## Ge2SSe (P4/mmm)
LDA results
elastic stiffness constant C$_{44}$: 33.95 GPa
Poisson's ratio from the Hill-averaged bulk and shear moduli: 0.208
longitudinal sound speed in the polycrystalline material: 5.191 km/s
polycrystalline transverse sound velocity: 3.152 km/s
elastic Debye temperature θ$_D$: 382.6 K